First-principles data

[PBEsol] Ba1 Si1, thin (100)-oriented layer, approx. thickness 7 Å, La instead of the outermost Ba: electronic density of states near the Fermi level (within about 0.2 eV) = 1.175 states/eV per atom
[r2SCAN+rVV10] Fe6Co5Ni in Cmmm, (010) surface, 17.8 Å film: electronic density of states near the Fermi level (within about 0.2 eV) = 0.601 states/eV per atom, spin polarisation in the vicinity of the Fermi level = -52.57 %, maximum local spin moment = 3.165 μB
[PW91] alpha-Zr: electronic density of states near the Fermi level (within about 0.2 eV) = 1.038 states/eV per atom, average vF = 2.854 10⁵ m/s
[LDA] L12 TaCo3 in Pm-3m, (111) surface, 4.1 Å film: electronic density of states near the Fermi level (within about 0.2 eV) = 1.922 states/eV per atom
[PBE] Pt1 Zr1, thin (001)-oriented layer, approx. thickness 8 Å, Ni instead of the outermost Pt: electronic density of states near the Fermi level (within about 0.2 eV) = 0.958 states/eV per atom
[r2SCAN+D4] pyrite-type CuS2, (001) slab, film thickness 5.8 Å: electronic density of states near the Fermi level (within about 0.2 eV) = 0.822 states/eV per atom
[PW91] fcc Ti, (110) slab, film thickness 7.2 Å: electronic density of states near the Fermi level (within about 0.2 eV) = 1.627 states/eV per atom
[PBEsol] Au1 Pt1 in P4/mmm, (110) slab, film thickness 9.9 Å: electronic density of states near the Fermi level (within about 0.2 eV) = 0.884 states/eV per atom
[PBEsol] As2 Ca1 Co2, thin (101)-oriented layer, approximately 7 Å thick, indexed in the ordered unit cell, with P on the outermost As sites: electronic density of states near the Fermi level (within about 0.2 eV) = 0.578 states/eV per atom
[PBEsol] Cu3Se2 in P-421m, (100) surface, 9.4 Å film: electronic density of states near the Fermi level (within about 0.2 eV) = 0.669 states/eV per atom
[r2SCAN] In in I4/mmm: electronic density of states near the Fermi level (within about 0.2 eV) = 0.430 states/eV per atom, average vF = 15.73 10⁵ m/s
[PBE] Hf2 Rh1 V1 in P4/mmm, (110) slab, film thickness 9.1 Å: electronic density of states near the Fermi level (within about 0.2 eV) = 1.047 states/eV per atom
[LDA] Al2 Li3 in R-3m: electronic density of states near the Fermi level (within about 0.2 eV) = 0.197 states/eV per atom
[PBE] fcc Li, (001) slab, film thickness 17.2 Å: electronic density of states near the Fermi level (within about 0.2 eV) = 0.514 states/eV per atom
[PBEsol] Cu2 Ti1, thin (001)-oriented layer, approximately 9 Å thick, indexed in the ordered unit cell, with Co on the outermost Cu sites: electronic density of states near the Fermi level (within about 0.2 eV) = 0.979 states/eV per atom, spin polarisation in the vicinity of the Fermi level = -27.68 %, maximum local spin moment = 0.631 μB
[r2SCAN] Hf1 N4 Zr3 in Imm2: electronic density of states near the Fermi level (within about 0.2 eV) = 0.249 states/eV per atom
[PBEsol] hcp Cd in P63/mmc, (10-10) surface, 7.6 Å film (remark: doubtful): electronic density of states near the Fermi level (within about 0.2 eV) = 0.411 states/eV per atom
[PBE] C6 Ti5 V1 in C2/m, (010) slab, film thickness 4.5 Å: electronic density of states near the Fermi level (within about 0.2 eV) = 0.499 states/eV per atom
[r2SCAN] V1 W2, thin (001)-oriented layer, approximately 13 Å thick, {110} in cubic notation: electronic density of states near the Fermi level (within about 0.2 eV) = 0.657 states/eV per atom
[r2SCAN] CoAl, (110) film, about 8 Å thick, with Ge for the outermost Al: electronic density of states near the Fermi level (within about 0.2 eV) = 0.610 states/eV per atom
[r2SCAN+rVV10] Hf1 S1 Sn1 Te3 in Pm (remark: doubtful): electronic density of states near the Fermi level (within about 0.2 eV) = 0.222 states/eV per atom
[PBE+D3(BJ)] L12 Ag3Mg: electronic density of states near the Fermi level (within about 0.2 eV) = 0.293 states/eV per atom
[AM05] Ge1 Si1 Ti1 in F222, (110) slab, film thickness 6.4 Å: electronic density of states near the Fermi level (within about 0.2 eV) = 0.505 states/eV per atom
[PBE] Ir2Pd2GeSi in P3m1, (11-20) surface, 6.2 Å film: electronic density of states near the Fermi level (within about 0.2 eV) = 0.521 states/eV per atom
[optB88-vdW] Nb3CN2 in Immm, (010) surface, 6.6 Å film: electronic density of states near the Fermi level (within about 0.2 eV) = 0.603 states/eV per atom
[PBE] GaSn in P63/mmc, (10-10) surface, 3.8 Å film: electronic density of states near the Fermi level (within about 0.2 eV) = 0.633 states/eV per atom
[PBEsol] NiZnGa4 in C2/m: electronic density of states near the Fermi level (within about 0.2 eV) = 0.315 states/eV per atom
[PW91] 4H-Ag in P63/mmc: electronic density of states near the Fermi level (within about 0.2 eV) = 0.277 states/eV per atom, average vF = 13.75 10⁵ m/s
[PBE] Hf2PtCu in P4/mmm: electronic density of states near the Fermi level (within about 0.2 eV) = 0.769 states/eV per atom
[PBEsol] Nb3 S8 Ta1 in Cmmm, (100) slab, film thickness 12.7 Å: electronic density of states near the Fermi level (within about 0.2 eV) = 0.555 states/eV per atom
[PBEsol] Hf1 Mo1 N2 in P-6m2: electronic density of states near the Fermi level (within about 0.2 eV) = 0.616 states/eV per atom, average vF = 2.927 10⁵ m/s, Hill-averaged shear modulus GH = 132.3 GPa, Young's modulus (Voigt–Reuss–Hill average) = 348.3 GPa, elastic stiffness coefficient c11 = 509.2 GPa, elastic stiffness coefficient c12 = 208.4 GPa
[PBE] HfZr2TiN2 in Amm2, (010) surface, 3.8 Å film: electronic density of states near the Fermi level (within about 0.2 eV) = 0.975 states/eV per atom